Simulation summary

LiBa4Bi3O12 (space group Im-3m), on the lattice of LiBa4Ta3O12
functional: DFT-HSE06
strong-absorption edge at α = 10 × 10⁴ cm⁻¹: 4.278 eV
R at 589 nm: 12.54 %
index of refraction n for 589 nm light: 2.096
k at 589 nm: 0.000
index of refraction n for 193 nm light: 2.140
k at 193 nm: 0.444

SrNb2Se6 (space group P-31m)
functional: MN12-L
strong-absorption edge at α = 10 × 10⁴ cm⁻¹: 1.164 eV
R at 589 nm: 37.10 %
index of refraction n for 589 nm light: 3.222
k at 589 nm: 1.632
index of refraction n for 193 nm light: 1.612
k at 193 nm: 1.578

SrCu2SiS4 (space group I-42m)
functional: DFT-HSE06
strong-absorption edge at α = 10 × 10⁴ cm⁻¹: 3.576 eV
R at 589 nm: 19.23 %
index of refraction n for 589 nm light: 2.562
k at 589 nm: 0.000
index of refraction n for 193 nm light: 2.595
k at 193 nm: 1.015

ordered Cd0.5Hg0.5GeP1.5As0.5 (space group P1)
functional: DFT-r2SCAN
strong-absorption edge at α = 10 × 10⁴ cm⁻¹: 1.691 eV
R at 589 nm: 43.16 %
index of refraction n for 589 nm light: 4.225
k at 589 nm: 1.560
index of refraction n for 193 nm light: 1.454
k at 193 nm: 2.342

SbOBr (space group P4/nmm)
functional: r2SCAN+D4
strong-absorption edge at α = 10 × 10⁴ cm⁻¹: 3.325 eV
R at 589 nm: 22.76 %
index of refraction n for 589 nm light: 2.824
k at 589 nm: 0.000
index of refraction n for 193 nm light: 1.521
k at 193 nm: 2.114

ScCl3 (space group Pmmn)
functional: r2SCAN+D3(BJ)
strong-absorption edge at α = 10 × 10⁴ cm⁻¹: 3.807 eV
R at 589 nm: 11.44 %
index of refraction n for 589 nm light: 2.022
k at 589 nm: 0.000
index of refraction n for 193 nm light: 2.056
k at 193 nm: 1.524

InSbSSe2 (space group P3m1), [11-20] axis strained by +1%, remaining dimensions unchanged
functional: OFR2
strong-absorption edge at α = 10 × 10⁴ cm⁻¹: 1.626 eV
R at 589 nm: 45.51 %
index of refraction n for 589 nm light: 3.946
k at 589 nm: 2.123
index of refraction n for 193 nm light: 1.287
k at 193 nm: 1.593

RbScGaF7 (space group Amm2)
functional: GW (G0W0@r2SCAN)
strong-absorption edge at α = 10 × 10⁴ cm⁻¹: 10.11 eV
R at 589 nm: 3.238 %
index of refraction n for 589 nm light: 1.439
k at 589 nm: 0.000
index of refraction n for 193 nm light: 1.506
k at 193 nm: 0.000

2H-WTe2, at 4 GPa
functional: r2SCAN+rVV10
strong-absorption edge at α = 10 × 10⁴ cm⁻¹: 1.508 eV
R at 589 nm: 43.46 %
index of refraction n for 589 nm light: 4.553
index of refraction n for 193 nm light: 1.521
k at 193 nm: 2.389

Cu3AgZn2Si2Te8 (space group C2)
functional: ωB97X
strong-absorption edge at α = 10 × 10⁴ cm⁻¹: 5.476 eV
R at 589 nm: 16.50 %
index of refraction n for 589 nm light: 2.368
k at 589 nm: 0.000
index of refraction n for 193 nm light: 3.090
k at 193 nm: 0.869

TlI-type SnS, [010] axis strained uniaxially by -0.8%
functional: HSEsol
strong-absorption edge at α = 10 × 10⁴ cm⁻¹: 1.532 eV
R at 589 nm: 48.02 %
index of refraction n for 589 nm light: 5.053
k at 589 nm: 1.498
index of refraction n for 193 nm light: 1.365
k at 193 nm: 2.192
experimental value: unstrained SnS (orthorhombic): refractive index 3.6 (single crystal, infrared, extrapolated to zero wavelength, excluding lattice and free-carrier parts, infrared reflection)

Cd4Hf3SnO12 (space group P-1)
functional: DFT-HSE06
strong-absorption edge at α = 10 × 10⁴ cm⁻¹: 4.990 eV
R at 589 nm: 11.93 %
index of refraction n for 589 nm light: 2.055
k at 589 nm: 0.000
index of refraction n for 193 nm light: 2.547
k at 193 nm: 0.440

YScO3 (space group Pnma), [100] axis strained by +1.5%, remaining dimensions unchanged
functional: DD-PBE0
strong-absorption edge at α = 10 × 10⁴ cm⁻¹: 6.878 eV
R at 589 nm: 10.86 %
index of refraction n for 589 nm light: 1.983
k at 589 nm: 0.000
index of refraction n for 193 nm light: 2.523
k at 193 nm: 0.000

GeCl3 (space group R-3), at 1 GPa
functional: evGW0@r2SCAN
strong-absorption edge at α = 10 × 10⁴ cm⁻¹: 6.936 eV
k at 589 nm: 0.000

CuSO4 (space group C2/c)
functional: DFT-r2SCAN
strong-absorption edge at α = 10 × 10⁴ cm⁻¹: 2.326 eV
R at 589 nm: 13.43 %
index of refraction n for 589 nm light: 2.139
k at 589 nm: 0.173
index of refraction n for 193 nm light: 1.660
k at 193 nm: 0.098
experimental value: CuSO4 (Pnma): refractive index 1.733 (at 589 nm, 298 K)

ordered Ba0.25Sr0.75O2 (space group Pmm2), applied [001]–[100] shear of +1.12%
functional: TASK
strong-absorption edge at α = 10 × 10⁴ cm⁻¹: 7.740 eV
R at 589 nm: 5.279 %
index of refraction n for 589 nm light: 1.597
k at 589 nm: 0.000
index of refraction n for 193 nm light: 1.740
k at 193 nm: 0.008

PdTeO3 (space group P21/m), +1% biaxial strain in the (001) plane
functional: HSE12
strong-absorption edge at α = 10 × 10⁴ cm⁻¹: 3.864 eV
R at 589 nm: 15.14 %
index of refraction n for 589 nm light: 2.274
k at 589 nm: 0.000
index of refraction n for 193 nm light: 2.608
k at 193 nm: 1.547

4H-ZnS (space group P6_3mc), biaxially strained by +0.5% in the (11-20) plane
functional: GW (G0W0@r2SCAN)
strong-absorption edge at α = 10 × 10⁴ cm⁻¹: 4.758 eV
R at 589 nm: 16.09 %
index of refraction n for 589 nm light: 2.340
k at 589 nm: 0.000
index of refraction n for 193 nm light: 3.094
k at 193 nm: 1.236
experimental value: unstrained ZnS (phase not stated): refractive index 2.356 (298 K)

NaScTe2 (space group R-3m)
functional: DFT (LDA)
strong-absorption edge at α = 10 × 10⁴ cm⁻¹: 1.376 eV
R at 589 nm: 39.45 %
index of refraction n for 589 nm light: 3.117
k at 589 nm: 1.908
index of refraction n for 193 nm light: 1.458
k at 193 nm: 2.033

K2PdH3Cl (space group Amm2)
functional: DD-r2SCANH
strong-absorption edge at α = 10 × 10⁴ cm⁻¹: 5.140 eV
R at 589 nm: 7.029 %
index of refraction n for 589 nm light: 1.722
k at 589 nm: 0.000
index of refraction n for 193 nm light: 2.029
k at 193 nm: 0.668

ordered Ti0.25Hf0.75S1.5Se0.5 (space group R-3m)
functional: DFT-HSE06
strong-absorption edge at α = 10 × 10⁴ cm⁻¹: 2.170 eV
R at 589 nm: 32.69 %
index of refraction n for 589 nm light: 3.625
k at 589 nm: 0.392
index of refraction n for 193 nm light: 2.211
k at 193 nm: 1.823

Cu2SO3 (space group P21/c), +1.6% biaxial strain in the (010) plane, other dimensions held
functional: DFT-PBEsol
strong-absorption edge at α = 10 × 10⁴ cm⁻¹: 2.228 eV
R at 589 nm: 23.70 %
index of refraction n for 589 nm light: 2.845
k at 589 nm: 0.362
index of refraction n for 193 nm light: 1.846
k at 193 nm: 0.812

MnSe (space group P-3m1), biaxially strained by -1% in the (0001) plane
functional: rev-vdW-DF2
strong-absorption edge at α = 10 × 10⁴ cm⁻¹: 1.286 eV
R at 589 nm: 33.81 %
index of refraction n for 589 nm light: 3.326
k at 589 nm: 1.176
index of refraction n for 193 nm light: 1.755
k at 193 nm: 1.521
experimental value: unstrained MnSe (Fm-3m): refractive index 2.83 (extrapolated to infinite wavelength)

anatase (TiO2), [100] axis strained uniaxially by -0.5%
functional: DFT-r2SCAN
strong-absorption edge at α = 10 × 10⁴ cm⁻¹: 3.399 eV
index of refraction n for 589 nm light: 2.635
k at 589 nm: 0.000
index of refraction n for 193 nm light: 1.890
k at 193 nm: 1.032
experimental value: unstrained TiO2 (anatase, I41/amd): refractive index 2.55 (visible)